MgZnIn4O8 in F-43m | r²SCAN | mean electron mass 0.24 m_e
BaSrPb2Sb2O in Imm2 | r²SCAN | mean electron mass 0.26 m_e
Cs2KIrO6 in Fm-3m | GGA-PBEsol | mean electron mass 1.04 m_e
KLiZnTe2 in P3m1 | optB86b-vdW | mean electron mass 0.13 m_e
Ga2SSe2 in Cm | GGA-PBEsol | mean electron mass 0.14 m_e
Ag2CuVTe4 in P-42m | r²SCAN (remark: doubtful) | mean electron mass 2.79 m_e
K5H4I in Immm | DFT-LDA (remark: doubtful) | mean electron mass 0.68 m_e
Ra2Be4AsP3 in Amm2 | GGA-PBEsol (remark: doubtful: the gap is so narrow that the bands may be inverted) | mean electron mass 0.49 m_e